Calculated properties

Formula, System, Theory, Wiberg bond order from Co to the ligand's sulfuryl O, Lowest Wiberg bond order from Co to water, Highest Wiberg bond order from Co to water
[Co(SO4)(H2O)5]+ in aqueous media, "octahedral, singlet, ligand bound by 1 sulfuryl O; ligand, in any protonation state: sulfate", ωB97M-V/SMD//B3LYP-D4 with no outer waters, 0.45, 0.31, 0.38